Calculated properties

formula, symmetry, theory, result, lab value
TlCu₃Se₂, "C2/m, #12", HSE06 hybrid DFT, calculated least direct gap 0.92 eV, -
Ge(SO₄)₂, "P2₁/c, #14", r2SCANh, calculated least direct gap 4.44 eV; density 3.51 g/cm³, Ge(SO4)2 (phase not stated): density = 3.92 g/cm³
SrBiO3, P21/c, HSE06 hybrid DFT, calculated least direct gap 2.26 eV; density 7.45 g/cm³; energy above competing phases 11 meV/atom, -
NaAlS₂, "I4̄m2, #119", r2SCANh, calculated least direct gap 4.20 eV; density 2.34 g/cm³; energy above competing phases 79 meV/atom, -